PtPb2 (Fm-3m) by GGA-PBEsol => formation energy -0.15 eV per atom